La8Ge5Bi (I-4), neutral Ge vacancy (site 1 of 2), 28-atom cell by HSE06 hybrid DFT -> average DOS within approximately ±0.4 eV of the Fermi level 0.670 states/eV per atom
Sc4HfTiNb2Ge4 (I-42m) by MS2 -> average DOS within approximately ±0.4 eV of the Fermi level 0.704 states/eV per atom
MnPdAl2 (P4/mmm), neutral Al-on-Mn antisite, 32-atom cell by vdW-DF-cx -> average DOS within approximately ±0.4 eV of the Fermi level 0.477 states/eV per atom, spin polarisation of the electronic states near the Fermi level -18.48 %, M<sub>tot</sub> per cell 15.39 Bohr magnetons, largest atomic spin magnetic moment 2.331 Bohr magnetons
Be<sub>17</sub>Hf<sub>2</sub> (No. 166) by DFT-LDA -> average DOS within approximately ±0.4 eV of the Fermi level 0.154 states/eV per atom
Au<sub>2</sub>MgMn (No. 123) by r2SCAN meta-GGA -> average DOS within approximately ±0.4 eV of the Fermi level 0.342 states/eV per atom, spin polarisation of the electronic states near the Fermi level -20.44 %, largest atomic spin magnetic moment 4.314 Bohr magnetons
BLa<sub>2</sub>PdPt<sub>6</sub> (No. 166), Ni-on-Pt substitution, 1/24 substitution by DFT (PBEsol) -> average DOS within approximately ±0.4 eV of the Fermi level 0.510 states/eV per atom
BaSi6 (Cmcm) by r2SCAN+SOC -> average DOS within approximately ±0.4 eV of the Fermi level 0.304 states/eV per atom
CuLaPdSn<sub>2</sub> (No. 67) by r2SCAN meta-GGA -> average DOS within approximately ±0.4 eV of the Fermi level 0.418 states/eV per atom
CoGa<sub>2</sub>Zr<sub>6</sub> (No. 189) by HSEsol -> average DOS within approximately ±0.4 eV of the Fermi level 0.813 states/eV per atom
TiVW4N6 (Pm), neutral C interstitial, 24-atom cell by HSE06 hybrid DFT -> average DOS within approximately ±0.4 eV of the Fermi level 0.281 states/eV per atom
KS<sub>2</sub>Ti (No. 160), neutral K vacancy, cell size N<sub>atoms</sub> = 28 by DFT-LDA -> average DOS within approximately ±0.4 eV of the Fermi level 0.667 states/eV per atom
Hf<sub>2</sub>NbPd<sub>9</sub> (No. 123) by r2SCAN meta-GGA -> average DOS within approximately ±0.4 eV of the Fermi level 0.729 states/eV per atom
InGaAl2Sb4 (P-42m) by DFT (PBEsol) -> average DOS within approximately ±0.4 eV of the Fermi level 0.404 states/eV per atom
Cu3In7 (Im-3m), neutral Cu-on-In antisite (4-fold site), 40-atom cell by DFT-LDA -> average DOS within approximately ±0.4 eV of the Fermi level 0.387 states/eV per atom
Pd<sub>4</sub>Si<sub>3</sub>Sr<sub>2</sub>Zn (No. 115), Sb-on-Si substitution (4-fold site), 1/12 substitution by r2SCAN+rVV10 -> average DOS within approximately ±0.4 eV of the Fermi level 0.458 states/eV per atom
Al<sub>8</sub>Pt (No. 139), Ir-on-Pt substitution, 1/8 substitution by vdW-DF2 -> average DOS within approximately ±0.4 eV of the Fermi level 0.398 states/eV per atom